Calculated properties

Formula, Space group, Case, Theory, Remark, Result
zinc-blende gallium arsenide, -, "nearest-neighbor O_As–Si_As pair, global-minimum configuration found for each charge state", HSE06, -, "relaxation volume (charge 0) -15.8 Å³; slope of the formation energy with tensile biaxial strain in the (001) plane (charge 0, minimum over orientations) 76 meV/%; slope of the formation energy with tensile biaxial strain in the (001) plane (charge 0, maximum over orientations) 93 meV/%; slope of the formation energy with tensile strain under uniaxial stress along [110] (charge 0, minimum over orientations) -1 meV/%; slope of the formation energy with tensile strain under uniaxial stress along [110] (charge 0, maximum over orientations) 79 meV/%"
cubic diamond (carbon), -, "nearest-neighbor Ge_C–N_C pair, charge 0, spin 1/2, about Cs symmetry, nucleus: N with 2 C at 1.43 Å and 1 Ge at 1.73 Å, part of the defect, 2.02 Å from the atom with the most spin", DD-PBE0 on HSE06 geometries, -, isotropic ¹⁴N hyperfine coupling a 108 MHz; axial ¹⁴N hyperfine coupling b (A∥ = a + 2b) 10.1 MHz; quadrupole coupling eQVzz/h of ¹⁴N -4.07 MHz; net spin on the atom (in its Voronoi cell) 0.186 electrons
4H-SiC, P63mc, "B on Si's site next to vanadium (V, which isn't a vacancy) on Si's site, 4H polytype, charge -1, spin 1/2, on the hexagonal site of Si and the quasi-cubic site of Si, about C1 symmetry, nucleus: Si with 4 C at 1.88 to 1.90 Å, 3.01 Å from the atom with the most spin", r²SCAN on HSE06 geometries, the isotropic part lacks core polarization, isotropic ²⁹Si hyperfine coupling a -29.4 MHz; axial ²⁹Si hyperfine coupling b (A∥ = a + 2b) -1.22 MHz
Si vacancy near the Si3N4/Si(111) interface, -, "0.7 Å into the Si from interface 1, at a site bonded to 1 N + 3 Si, Fermi level at the VBM of Si, against Si", HSE06, one site in one model; the defect moves or rebonds away from this site; includes a wider rearrangement of the stack; not checked against measurements, formation energy (charge +2) 2.99 eV; formation energy (charge +1) 3.44 eV